{"formula": "Zr4N", "sg": "Pm-3m", "xc": "PET-OMAD-S (machine-learned potential)", "remark": "without LO-TO splitting", "highest optical phonon frequency at Γ [cm^-1]": 487}
{"formula": "BeCN2", "sg": "I-42d", "xc": "r²SCAN", "remark": "without LO-TO splitting", "highest optical phonon frequency at Γ [cm^-1]": 2197}
{"formula": "Ca4ZnIn", "sg": "P4/mmm", "xc": "PET-MAD-S 1.6 (machine-learned potential)", "remark": "without LO-TO splitting", "highest optical phonon frequency at Γ [cm^-1]": 168}
{"formula": "Ca2Pt3Si", "sg": "R-3m", "xc": "MACE-MPA-0 (machine-learned potential)", "remark": "without LO-TO splitting", "highest optical phonon frequency at Γ [cm^-1]": 238}
{"formula": "VPt2S6", "sg": "C2/m", "case": "fixed SnPt2S6 cell", "xc": "r2SCAN+D3(BJ)", "remark": "doubtful: the run may have ended in a false, metastable or unconverged electronic or spin state; without LO-TO splitting", "highest optical phonon frequency at Γ [cm^-1]": 340}
{"formula": "InAl2NAs2", "sg": "Imm2", "case": "-1.5% equibiaxial strain in (100)", "xc": "HSE", "remark": "without LO-TO splitting", "highest optical phonon frequency at Γ [cm^-1]": 749}
{"formula": "B2PAs", "sg": "P-4m2", "xc": "MACE-MPA-0 (machine-learned potential)", "remark": "without LO-TO splitting", "highest optical phonon frequency at Γ [cm^-1]": 576}
{"formula": "V5Mo", "sg": "P-3m1", "xc": "HISS", "remark": "doubtful: it relaxed to a cell whose proportions differ from the given one's by over 8%; without LO-TO splitting", "highest optical phonon frequency at Γ [cm^-1]": 313}